{"formula": "Y6Mg5Sn", "sg": "Cmmm", "xc": "r2SCAN", "plasma frequency [eV]": 2.66, "root mean square (RMS) electron velocity on the Fermi surface [×10⁵ m/s]": 2.86, "bulk resistivity × electron mean free path [×10⁻¹⁶ Ω m²]": 21.3, "lowest Drude plasma frequency [eV]": 2.30, "ωp,max [eV]": 3.08, "product of resistivity and electron mean free path along the most favourable axis [×10⁻¹⁶ Ω m²]": 16.8}
{"formula": "cubic double perovskite Sr2YIrO6", "xc": "r2SCAN", "plasma frequency [eV]": 2.10, "root mean square (RMS) electron velocity on the Fermi surface [×10⁵ m/s]": 2.86, "bulk resistivity × electron mean free path [×10⁻¹⁶ Ω m²]": 34.4, "charge-current spin polarization Pj [%]": -100}
{"formula": "Sc12Co6Sn", "sg": "Im-3", "xc": "r2SCAN", "plasma frequency [eV]": 1.26, "root mean square (RMS) electron velocity on the Fermi surface [×10⁵ m/s]": 1.74, "bulk resistivity × electron mean free path [×10⁻¹⁶ Ω m²]": 58.1, "charge-current spin polarization Pj [%]": 11}
{"formula": "SrMgPd2Al", "sg": "I-4m2", "xc": "r2SCAN", "plasma frequency [eV]": 5.41, "root mean square (RMS) electron velocity on the Fermi surface [×10⁵ m/s]": 7.69, "bulk resistivity × electron mean free path [×10⁻¹⁶ Ω m²]": 13.8, "lowest Drude plasma frequency [eV]": 4.83, "ωp,max [eV]": 5.67, "product of resistivity and electron mean free path along the most favourable axis [×10⁻¹⁶ Ω m²]": 12.4}